DFT results

formula & space group & system & method & remark & substitution energy [eV] \\
\hline
Ca$_9$Sn$_3$O$_2$ & P-3m1, No. 164 & As$_{Sn}$ defect (site 2 of 2), substituted fraction x = 1/6 & r2SCAN+rVV10 & - & 0.1 \\
MgTl2SiSe4 & I-42m & As substituting for Se, 1 in 16 & PET-OMat-S+D3(BJ) (machine-learned potential) & - & 1.8 \\
barium azide & P2$_1$/m, No. 11 & La$_{Ba}$ defect, substituted fraction x = 1/4 & MACE-MPA-0 (machine-learned potential) & - & -0.1 \\
TiNb2Mo3 & P4/mmm & Cr substituting for Nb, 1 in 8 & PBEsol & - & 0.6 \\
B20 cobalt monosilicide & P2$_1$3, No. 198 & In$_{Co}$ defect, substituted fraction x = 1/16 & r²SCAN & - & 5.0 \\
CaGe$_2$O$_5$ & P-1, No. 2 & Mg$_{Ca}$ defect, substituted fraction x = 1/4 & r²SCAN & - & 1.7 \\
Sn$_2$Ge$_3$ & C2/m, No. 12 & In$_{Ge}$ defect (site 2 of 3), substituted fraction x = 1/18 & PET-MAD-S 1.6 (machine-learned potential) & - & -0.1 \\
Ti$_2$Ru$_3$RhAl$_2$ & Pmm2, No. 25 & Ni$_{Ru}$ defect (next to 2 Al, 2 Rh, 4 Ru and 6 Ti), substituted fraction x = 1/12 & r2SCAN+rVV10 & doubtful: it includes the strain energy of another functional's geometry & 0.6 \\
Bi$_2$SbSe$_3$ & P-3m1, No. 164 & As$_{Bi}$ defect (site 2 of 2), substituted fraction x = 1/12 & r2SCAN+D3(BJ) & - & 0.9 \\
ScPd5As & P4/mmm & Ga substituting for As, 1 in 4 & PBEsol & - & -0.4 \\
Ag$_2$TeSe$_4$ & Pbam, No. 55 & Sb$_{Se}$ defect (2-fold site), substituted fraction x = 1/16 & r²SCAN & doubtful: the cells may differ in a second way, such as a distortion that only some of them made, so their differences needn't come from the stated change & -0.4 \\
Pb$_8$Se$_3$Te$_5$ & P2/m, No. 10 & Bi$_{Te}$ defect (site 1 of 3), substituted fraction x = 1/10 & r²SCAN & - & 1.7 \\